Simulation summary

compound & experiment & method & remark & result \\
\hline
fcc Al(111)/cubic Cu3Au(111) interface, coincidence cell 2 & - & r2SCAN+rVV10 & - & work of separation 2.88 J/m²; shortest distance across 2.41 Å; contact potential -0.781 eV \\
Ge(111) contacted by HfN & - & r2SCAN & - & interface energy 1.69 J/m² \\
orthorhombic Ca2Si(100)/zircon-type ZrSiO4(110) & - & r2SCAN+rVV10 with HSE06 band edges & - & valence offset (film less substrate) 5.65 eV; conduction offset (film less substrate) -0.165 eV \\
TiO2(100) (P4_2/mnm) with a fcc Pt(111) overlayer & Pt on TiO2 (rutile): Schottky barrier for electrons 0 eV (n-type, in hydrogen atmosphere) & r2SCAN+rVV10 with HSE06 band edges & this method failed a lab check: a barrier's change between two metals on one substrate & electron barrier 0.730 eV; hole barrier 2.64 eV \\
Fm-3m ZrN(100) on Fm-3m RbCl(100), fit 2 & - & r2SCAN+rVV10 with HSE06 band edges & this method failed a lab check: a barrier's change between two metals on one substrate & electron barrier 0.687 eV; hole barrier 5.61 eV \\
hexagonal Ta2GaC(0001)/hexagonal CaIn2P2(0001) interface & - & r2SCAN+rVV10 & this method failed a lab check: work of separation & work of separation 2.71 J/m² \\
fcc Pt(110)/orthorhombic Pd2B(110) interface & - & r2SCAN+rVV10 & - & work of separation 3.47 J/m²; shortest distance across 1.99 Å; contact potential 1.06 eV \\
monoclinic TaAs2(20-1)/orthorhombic BaTiO3(010) interface & - & r2SCAN+rVV10 & this method failed a lab check: work of separation & work of separation 0.998 J/m² \\
Ni(111) deposited on corundum-type Al2O3(01−12) & Ni on Al2O3 (amorphous): Schottky barrier for electrons 2.9 eV (film, ALD oxide, Ni/Al2O3/Ni diodes, Fowler-Nordheim tunnelling) & r2SCAN+rVV10 with HSE06 band edges & - & electron barrier 4.29 eV \\
rhombohedral MoS2(0001)/tetragonal BaTiO3(100) interface & - & r2SCAN+rVV10 & - & work of separation 0.530 J/m²; shortest distance across 2.83 Å; interface dipole -0.280 eV \\
I4/mmm Y2BiO2(001) on I4mm Pb2ZrTiO6(100) [perovskite (110)] & - & r2SCAN+rVV10 & this method failed a lab check: work of separation & work of separation 2.16 J/m² \\
SnSe(010) (Cmcm)/tetragonal BaTiO3(110), coincidence cell 2 & - & r2SCAN+rVV10 with HSE06 band edges & - & valence offset (film less substrate) 3.17 eV; conduction offset (film less substrate) 0.377 eV \\
rhombohedral CsICl2(01-12) with an orthorhombic CuTe(001) overlayer & - & r2SCAN+rVV10 with HSE06 band edges & this method failed a lab check: a barrier's change between two metals on one substrate & electron barrier 1.18 eV; hole barrier 2.03 eV \\
tetragonal LaOF(100)/cubic InP(110) & - & r2SCAN+rVV10 with HSE06 band edges & - & valence offset (film less substrate) -2.61 eV; conduction offset (film less substrate) 2.40 eV \\
cubic TiN(100)/L10 NbIr(101) interface & - & r2SCAN+rVV10 & - & work of separation 2.99 J/m²; shortest distance across 2.24 Å; contact potential -1.57 eV \\
Bi in the Ag matrix (T = 700 K) & - & r2SCAN & - & free energy of segregation to grain boundaries -0.314 eV; segregation energy at the deepest site -0.623 eV; volume added per dissolved atom 12.8 Å³ \\
Immm V3B4(112) on P-62m CaAgAs(10-10) & - & r2SCAN+rVV10 & this method failed a lab check: work of separation & work of separation 2.56 J/m² \\
P63/mmc C(0001) on Pmc21 AlInN2(010) [wurtzite (10-10)] & - & r2SCAN+rVV10 & - & shortest distance across 3.14 Å; interface dipole -0.803 eV \\
cubic AlAs(110) with an α2-Ti3Al(0001) overlayer & - & r2SCAN+rVV10 with HSE06 band edges & this method failed a lab check: a barrier's change between two metals on one substrate & electron barrier 0.664 eV; hole barrier 1.32 eV \\
tetragonal MgF2(100)/cubic KBr(100) interface & - & r2SCAN+rVV10 & - & work of separation 0.394 J/m²; shortest distance across 2.50 Å; interface dipole 1.60 eV \\
hexagonal K3Bi(10-10)/hexagonal ZnO(10-10) interface & - & r2SCAN+rVV10 & - & work of separation 1.06 J/m²; shortest distance across 2.63 Å; interface dipole -2.23 eV \\
tetragonal Ba3TiS5(001)/sulvanite-type Cu3TaTe4(100) & - & r2SCAN+rVV10 with HSE06 band edges & - & valence offset (film less substrate) 0.356 eV; conduction offset (film less substrate) 0.927 eV \\
P63/mcm Zr5Ge3(10-10) on P4/mmm FePt(001) & - & r2SCAN+rVV10 & - & shortest distance across 2.42 Å \\
I-42m Cu2HgSiTe4(001) on Pm-3m BaSnO3(100) & - & r2SCAN+rVV10 & - & work of separation 0.853 J/m²; shortest distance across 1.95 Å; interface dipole -0.508 eV \\